DFT-r2SCAN predicts that a neutral copper vacancy (7-fold site) in Sc₃Cu₇Zn₂ in C2/m (36-atom simulation cell) has a mean radial shift ⟨Δr⟩ of the defect's first neighbours (negative if inward) of -0.028 Å and a maximum host-atom displacement Δr_max of 0.158 Å.
DFT-r2SCAN gives the neutral vacancy in hexagonal close-packed Rb (36-atom simulation cell) a mean radial shift ⟨Δr⟩ of the defect's first neighbours (negative if inward) of -0.052 Å and a maximum host-atom displacement Δr_max of 0.055 Å.
DFT-HSE06 predicts that a neutral O vacancy (next to 3 Si and 1 Zn) in Zn2GeSi2O8 in C2/m (39-atom cell) has a mean radial shift ⟨Δr⟩ of the defect's first neighbours (negative if inward) of -0.125 Å and a maximum host-atom displacement Δr_max of 0.605 Å.
DFT-r2SCAN predicts that a neutral iron vacancy in FeBiO₄ in Cmmm (24-atom simulation cell) has a mean radial shift ⟨Δr⟩ of the defect's first neighbours (negative if inward) of 0.171 Å and a maximum host-atom displacement Δr_max of 0.326 Å.